| Formula | Space group | System | Method | Remark | Substitution energy [eV] |
|---|---|---|---|---|---|
| Mg2SiTe4 | I-42m, no. 121 | Bi on the Si site, 1 in 8 | r²SCAN | - | 0.91 |
| AuSnSb | F-43m, no. 216 | Ge on the Sb site, 1 in 8 | r²SCAN | - | 0.30 |
| FePt3 | P4/mmm, no. 123 | W on the Fe site, 1 in 8 | r2SCAN+rVV10 | - | -0.23 |
| Ti8Co2PdSb4 | C2 | Hf substituting for Ti, 1 in 16 | HSE | doubtful: it includes the strain energy of another functional's geometry | 0.07 |
| 1T-platinum(IV) selenide | - | Al on the Pt site, 1 in 9 | HSE | doubtful: it includes the strain energy of another functional's geometry | -0.79 |
| TiCu2Al4 | R3m, no. 160 | Sc on the Ti site, 1 in 4 | PET-OMAD-S (machine-learned potential) | - | 0.48 |
| Cd2HgZn3S6 | P3m1 | As substituting for S (next to 1 Hg and 3 Zn), 1 in 18 | r²SCAN | - | 2.19 |
| β-Ga2Se3 | Cc | Ca substituting for Ga (site 2 of 2), 1 in 20 | HSE | - | -0.95 |
| Sn2AsTe | R3m, no. 160 | Al on the As site, 1 in 7 | PET-MAD-S 1.6 (machine-learned potential) | - | 0.87 |
| BaAuZn2Si | I4mm, no. 107 | In on the Zn site, 1 in 10 | PET-OMAD-S (machine-learned potential) | - | -0.05 |
| β-mercury(II) sulfide | F-43m, no. 216 | Co on the Hg site, 1 in 16 | r2SCAN+rVV10 | - | -0.47 |
| K2SrSnCl6 | R3, no. 146 | Ba on the K site (site 2 of 2), 1 in 6 | GGA-PBEsol | - | -0.29 |
| L12 VRh3 | - | Sn on the vanadium site, 1 in 8 | HSE | - | 0.03 |
| Ca2Zn2In | P4/mbm, no. 127 | Al on the In site, 1 in 6 | r²SCAN | - | 0.71 |
| Hf6NO | P-31c, no. 163 | P on the N site, 1 in 4 | GGA-PBEsol | - | 2.53 |
| CsLiHgSe2 | I-4m2 | Zn substituting for Li, 1 in 5 | GGA-PBEsol | - | 2.01 |
| MgCoNi2N | P2/m, no. 10 | C on the N site, 1 in 6 | GGA-PBEsol | - | 0.43 |
| Hf2Au2In | P42/mnm | Tl substituting for In, 1 in 8 | r²SCAN | - | 0.77 |
| Cu2C3S3 | P-1, no. 2 | Mg on the S site (site 1 of 3), 1 in 12 | PET-OMat-S (machine-learned potential) | - | 0.85 |
| MgZr6Al | P4/mmm, no. 123 | Ga on the Al site, 1 in 4 | PET-OMat-S (machine-learned potential) | - | -0.09 |
| plumbic oxide | Pnma, no. 62 | Re on the Pb site, 1 in 8 | HSE | doubtful: it includes the strain energy of another functional's geometry | -4.10 |
| Mg3HfIn4 | C2/m, no. 12 | Sn on the In site, 1 in 16 | N12 | doubtful: it includes the strain energy of another functional's geometry | -0.19 |
| HfTi3Al2C2 | P3m1, no. 156 | Zr on the Ti site (site 3 of 3), 1 in 12 | HSE | - | 0.26 |
| β-Mn-type Mo3Al2C | - | Mn on the Mo site, 1 in 12 | r²SCAN | doubtful: it includes the strain energy of another functional's geometry | -0.16 |
| Sc2GaAlN4 | P2/m, no. 10 | Sn on the Al site, 1 in 4 | r²SCAN | - | 4.42 |
| Zr5NbCN5 | P4/mmm, no. 123 | Sb on the Nb site, 1 in 4 | GGA-PBEsol | - | 5.18 |
| NbCuAl2 | P4/mmm, no. 123 | Pd on the Cu site, 1 in 8 | LDA | doubtful: it includes the strain energy of another functional's geometry | -0.81 |
| Hf5Si3 | P63/mcm, no. 193 | Ni on the Si site, 1 in 12 | HSE | doubtful: it includes the strain energy of another functional's geometry | 1.79 |
| Y6ZnTe2 | P-62m, no. 189 | Se on the Te site, 1 in 6 | SevenNet-l3i5 (machine-learned potential) | - | -0.17 |
| Ag3VTe4 | P-43m, no. 215 | Bi on the Te site, 1 in 16 | r²SCAN | doubtful | 1.49 |
| Cr5S8 | C2/m | O substituting for S (site 2 of 3), 1 in 16 | r2SCAN+rVV10 | not the ground state; doubtful: it includes the strain energy of another functional's geometry | -1.57 |
| Li2O | P42/mnm | P substituting for O, 1 in 8 | r²SCAN | - | 6.20 |